Calculated properties

AlB2N2P in I-4m2, +3% uniaxial strain along [001] / DFT-PBEsol / strain energy per atom: 8.520 meV per atom / uniaxial stress σ (positive in tension): 10.04 GPa
ZnAl2O4 spinel in Fd-3m, -0.5% biaxial strain in the (001) plane / DFT-PBEsol / strain energy per atom: 0.474 meV per atom / mean in-plane stress σ∥ (positive = tensile): -1.417 GPa
LiSb3O4Cl2 in Amm2, +3% biaxial strain in the (100) plane, other dimensions held / AM05 / strain energy per atom: 9.348 meV per atom / mean in-plane stress σ∥ (positive = tensile): 2.963 GPa
cubic HgTe in F-43m, -1.5% uniaxial strain along [110], other dimensions held / Stillinger-Weber (force field) / strain energy per atom: 1.523 meV per atom / uniaxial stress σ (positive in tension): -0.973 GPa
lead cadmium selenide Pb3CdSe4 in C2/m, -0.75% biaxial strain in the (010) plane / DFT-PBEsol / strain energy per atom: 0.862 meV per atom / mean in-plane stress σ∥ (positive = tensile): -0.693 GPa
GeSi3 in P-4m2, +1.5% biaxial strain in the (001) plane, other dimensions held / PET-OMAD-S (machine-learned potential) / strain energy per atom: 5.275 meV per atom / mean in-plane stress σ∥ (positive = tensile): 2.655 GPa
Ag2Sr2AsPO8 in Amm2, -1% uniaxial strain along [010] / DFT (r2SCAN) / strain energy per atom: 0.444 meV per atom / uniaxial stress σ (positive in tension): -0.954 GPa
Pb5Se4Te in R-3m, +2% biaxial strain in the (0001) plane / SevenNet-0 (machine-learned potential) / strain energy per atom: 3.587 meV per atom / mean in-plane stress σ∥ (positive = tensile): 0.989 GPa
cuprite (Cu2O), -3% uniaxial strain along [110] / DFT-PBEsol / strain energy per atom: 0.531 meV per atom / uniaxial stress σ (positive in tension): -0.466 GPa
ST12 Ge, +3.38% shear strain between [110] and [001] / GFN1-xTB (tight binding) / strain energy per atom: 3.058 meV per atom / τ_shear: 1.294 GPa
B1 ZrN, -1.6% biaxial strain in the (111) plane / DFT (r2SCAN) (remark: doubtful) / strain energy per atom: 8.363 meV per atom
A15 V3Ge in Pm-3n, -1.2% uniaxial strain along [110] / SevenNet-0 (machine-learned potential) / strain energy per atom: 0.852 meV per atom / uniaxial stress σ (positive in tension): -1.666 GPa
B-Ta2O5 in C2/c, -1% biaxial strain in the (001) plane / r2SCAN+SOC / strain energy per atom: 2.225 meV per atom / mean in-plane stress σ∥ (positive = tensile): -3.007 GPa
AlInB2N4 in Pm, -1.5% uniaxial strain along [001] / DFT (r2SCAN) / strain energy per atom: 2.737 meV per atom / uniaxial stress σ (positive in tension): -6.236 GPa
LiCu3TiTe4 in P-43m, +4.5% biaxial strain in the (111) plane / PET-MAD-S 1.6 (machine-learned potential) / strain energy per atom: 18.95 meV per atom / mean in-plane stress σ∥ (positive = tensile): 2.698 GPa
Sc6CuAuIn4 intermetallic in I4/mmm, -3% biaxial strain in the (001) plane / MACE-MPA-0 (machine-learned potential) / strain energy per atom: 7.100 meV per atom / mean in-plane stress σ∥ (positive = tensile): -1.922 GPa